Computed values

[DFT (PBE)] ScTaFe4 (P-3m1): ΔE_f = -0.23 eV per atom
[hybrid DFT (HSE06)] Cu₃AgP₈ (P-1): ΔE_f = -0.15 eV per atom
[DFT (PBE)] Li13Al2Si3 (P-3m1): ΔE_f = -0.23 eV per atom
[r2SCAN+rVV10] CmBr₃ (Cmcm): ΔE_f = -2.06 eV per atom